Simulation summary

When rhombohedral LaScP2 (#166) is calculated with WC (remark: doubtful: it includes the strain energy of another functional's geometry), the formation energy from the elements is -1.52 eV per atom.
When monoclinic MnSbTe (#14) is calculated with PBEsol, the formation energy from the elements is -0.12 eV per atom.
When orthorhombic Mo3GaB3 (#44) is calculated with PBEsol, the formation energy from the elements is -0.32 eV per atom.
We ran HSE06 on Hf2PdP2 (P63/mmc) (remark: doubtful: it includes the strain energy of another functional's geometry) and found that its formation energy from the elements is -1.21 eV per atom.
When CrGeO4 (I41md) is calculated with r2SCAN, the formation energy from the elements is -1.98 eV per atom.
When CdSe (Pmmn) is calculated with r2SCAN+SOC (remark: doubtful: it includes the strain energy of another functional's geometry), the formation energy from the elements is -0.68 eV per atom. Experimentally, CdSe (P63mc) has a formation enthalpy of -144.8 kJ/mol.
When monoclinic RuPd3Si4 (#6) is calculated with LDA (remark: doubtful: it includes the strain energy of another functional's geometry), the formation energy from the elements is -0.64 eV per atom.
We ran r2SCAN+rVV10 on tetragonal Ca2FeO3Br (#129) (remark: not the ground state) and found that its formation energy from the elements is -2.56 eV per atom.
We ran LDA on Sb2OSSe (C2/m) (remark: doubtful: it includes the strain energy of another functional's geometry) and found that its formation energy from the elements is -0.72 eV per atom.
When rhombohedral InBi2Se4 (#166) is calculated with LDA (remark: doubtful: it includes the strain energy of another functional's geometry), the formation energy from the elements is -0.33 eV per atom.
When rhombohedral MnCo3 (#166) is calculated with PBEsol (remark: doubtful), the formation energy from the elements is 0.02 eV per atom.
When monoclinic Lu4SiCCl4 (#10) is calculated with rev-vdW-DF2, the formation energy from the elements is -1.59 eV per atom.